First-principles data

Crystal; Symmetry; Case; Method; Result; measured
Co3Ir; P63/mmc; Pd_{Ir} defect, 1-in-6 replacement; DFT-PBE; "length of lattice vector a 5.154 Å; unit-cell parameter c 4.125 Å; mean dopant-site bond length (CN = 12) 2.587 Å; ΔV/V (per-atom volumes) 0.675 %"; -
AgO; P21/c; -; DFT (r2SCAN); "length of lattice vector a 5.791 Å; length of lattice vector b 3.523 Å; unit-cell parameter c 5.540 Å; calculated density 7.615 g/cc; average nearest-neighbor distance 2.055 Å; lattice parameter β (conventional cell) 107.1 deg"; density = 7.4 g/cm³ (pycnometer)
GeSb2S2Te2; R3m; -; rVV10; "length of lattice vector a 4.134 Å; unit-cell parameter c 40.23 Å; calculated density 5.317 g/cc; average nearest-neighbor distance 2.842 Å; average layer spacing d_avg 13.41 Å"; -
ZnCd3O4; P-43m; Mg substituting for Zn, 1 in 4; DFT (r2SCAN); "length of lattice vector a 4.954 Å; mean dopant-site bond length (CN = 4) 1.977 Å; ΔV/V (per-atom volumes) -0.011 %"; -
W3MoSi8; P2/m; -; DFT (r2SCAN); "length of lattice vector a 4.516 Å; length of lattice vector b 4.543 Å; unit-cell parameter c 7.850 Å; lattice parameter β (conventional cell) 90.37 deg"; -
B3 BeTe; -; -; DFT-PBEsol; "length of lattice vector a 5.612 Å; calculated density 5.134 g/cc; average nearest-neighbor distance 2.430 Å; average distance d_avg from Te to the 4 nearest atoms 2.430 Å"; a = 5.626 Å (sphalerite, 298 K), density = 5.09 g/cm³
BN; Fmm2; -; rev-vdW-DF2; "length of lattice vector a 2.512 Å; length of lattice vector b 6.558 Å; unit-cell parameter c 4.344 Å; calculated density 2.303 g/cc; average nearest-neighbor distance 1.449 Å; average layer spacing d_avg 3.279 Å"; BN (cubic, F-43m): density = 3.48 g/cm³ (theoretical full density)
C3NbTa2; P-3m1; -; DFT-PBEsol; "length of lattice vector a 3.142 Å; unit-cell parameter c 7.705 Å; calculated density 12.37 g/cc; average nearest-neighbor distance 2.217 Å; separation of the closest pair of atoms 2.211 Å"; -
Al2As2Ga3P3; Cm; -; DFT-PBEsol; "length of lattice vector a 6.782 Å; length of lattice vector b 3.915 Å; unit-cell parameter c 16.14 Å"; -
Sc3InN4; C2/m; -; DFT-PBE; "length of lattice vector a 14.06 Å; length of lattice vector b 3.235 Å; unit-cell parameter c 10.65 Å"; -
Al2B2P3Sb; P1; -; DFT-PBEsol; "length of lattice vector a 3.418 Å; length of lattice vector b 6.370 Å; unit-cell parameter c 6.574 Å; calculated density 3.554 g/cc; average nearest-neighbor distance 2.110 Å; mean nearest-neighbour (NN) separation for phosphorus 1.993 Å"; -
ScIn2GaO6; R3; Si substituting for Ga, 1 in 4; DFT-PBEsol; "length of lattice vector a 5.323 Å; unit-cell parameter c 14.24 Å; mean dopant-site bond length (CN = 6) 1.843 Å; ΔV/V (per-atom volumes) -0.383 %"; -
Cl6KRbW; F-43m; Bi_{W} defect, 1-in-4 replacement; DFT-PBEsol; "length of lattice vector a 9.964 Å; mean dopant-site bond length (CN = 6) 2.682 Å; ΔV/V (per-atom volumes) 6.276 %"; -
Mo4S3Te5; P3m1; -; rev-vdW-DF2; "length of lattice vector a 3.393 Å; unit-cell parameter c 26.68 Å"; -
MoO12Re3; Cmmm; -; DFT (LDA); "length of lattice vector a 7.509 Å; length of lattice vector b 15.03 Å; unit-cell parameter c 3.751 Å"; -
Fe2Co2PtNi7; Pmm2; -; DFT-PBEsol; "length of lattice vector a 3.535 Å; length of lattice vector b 3.538 Å; unit-cell parameter c 10.53 Å"; -